Computed values

Crystal & Symmetry & System & Functional & Remark & Result \\
\hline
gaseous Ir(Me-amd)(C2H4)2 & - & name: (N,N'-dimethylacetamidinato)bis(ethylene)iridium & binary-encounter-Bethe (BEB) theory on Hartree-Fock orbitals with an ωB97M-V threshold & not checked against measurements; Hartree-Fock's electronic state may differ from DFT's & total cross section for ionization by electron impact at 50 eV 29.8 Å²; total cross section for ionization by electron impact at 70 eV 31.5 Å²; total cross section for ionization by electron impact at 100 eV 30.7 Å²; total cross section for ionization by electron impact at 200 eV 24.5 Å²; total cross section for ionization by electron impact at 500 eV 14.4 Å²; total cross section for ionization by electron impact at 1000 eV 8.77 Å² \\
β-Si3N4(0001) functionalized with NH2 at 6.0/nm² and NH at 6.0/nm² & - & band of the bend of NH bonded to Hf and Si (mixed with the symmetric N-C stretch of CH3 bonded to N; one mode per cell) at the reacting site after the step N-H* + Hf(NMe2)4 → N-Hf(NMe2)3* + HNMe2, 1.5 nm² surface cell & r²SCAN+rVV10 & not checked against measurements; the product may have lower forms & infrared intensity per cell for polarization perpendicular to the surface 160 km/mol \\
gaseous Al(iPr)3 & - & name: triisopropylaluminium & B2GP-PLYP-D3(BJ)//ωB97X-D3(BJ) & not checked against measurements & adiabatic electron affinity (EA_a) 0.19 eV; anion vertical detachment energy 0.86 eV \\
indium segregated at the Mo(001)∥TiN(001) coincidence interface & - & A = 0.79 nm² per solute, coincidence lattice of 8:9 surface meshes, azimuthal rotation 45°, TiN strained by -0.7% and -0.7% & RPBE & not checked against measurements; an idealized interface, with no sites tried inside the TiN & segregation energy at the most stable site, relative to a substitutional site in bulk Mo (negative = favorable segregation) -1.25 eV \\
F⁺ + As + 2e⁻ channel in the electron ionization of gas-phase AsF & - & - & CCSD(T)//ωB97X-D3(BJ) & not checked against measurements & 0 K thermochemical limit for the reaction 21.43 eV \\
gaseous SiH3(nBu)⁺ & - & doublet, cation of: butylsilane & ωB97X-D3(BJ) & - & Hirshfeld charge of the silicon atom 0.50 e; q_min (Hirshfeld, one terminal H on central Si) -0.03 e; maximum Hirshfeld charge among terminal H ligands on the Si center -0.01 e; Hirshfeld charge on the butyl ligand 0.56 e; Hirshfeld ρ_s(Si) 0.20; minimum spin population (Hirshfeld) of a terminal hydrogen atom bound to the central silicon 0.01 \\
low-density amorphous structure of InGaZnO4 at 4.75 grams per cubic centimetre & - & H that isn't a hydroxyl's at interstitial H (charge 0; with a neutral H atom or a hole on O) & r2SCAN meta-GGA & a learned potential made the glass; such forms are almost never the stable ones; some sites aren't minima in HSE06; most sites ionize in HSE06 & mean ¹H A_iso over 7 sites 788 MHz; isotropic part of the hydrogen-1 hyperfine tensor (lowest of 7 sites) 509 MHz; ¹H isotropic hyperfine parameter (upper end of the range over 7 sites) 1160 MHz; spread (1 s.d.) of the isotropic hyperfine constant a_iso of ¹H among 7 sites 237 MHz \\
copper at the Σ5 (001) twist grain boundary in face-centered cubic iridium & - & A = 0.74 nm² per solute & RPBE & the same calculation in r2SCAN missed its lab check & segregation energy at the most stable site, relative to a substitutional site in bulk Ir (negative = favorable segregation) -0.30 eV \\
solid Rh & Fm-3m & etch reaction Rh(s) + 2 Hacac(g) → Rh(acac)2(g) + H2(g) & rev-vdW-DF2//r²SCAN+rVV10 & only r2SCAN+rVV10 has a lab check's verdict & energy change of the overall reaction per etched atom 2.04 eV \\
gaseous Rh(CO)(N2)⁻ & - & anion of: carbonyl(dinitrogen)rhodium & ωB97M-V//ωB97X-D3(BJ) & - & ground-state spin multiplicity (2S + 1) 1 \\
Ru & P6_3/mmc, no. 194 & isolated [10-10] nanowire with a diameter of 0.61 nm, made, periodic cell containing 10 atoms & RPBE on rescaled r²SCAN geometries & functionals differ widely on its moments & maximum magnetic moment per atomic site 0.60 Bohr magnetons; minimum atomic magnetic moment m_min (negative when opposite to the largest moment) -0.04 Bohr magnetons; sum of local magnetic moments per 10-atom cell 2.64 Bohr magnetons \\
the gas-phase reaction SnH3Cl → SnH2Cl + H & - & - & ωB97M(2)//PBE0-D3(BJ) & - & bond strength as the dissociation enthalpy at T = 298 K 313.9 kJ/mol \\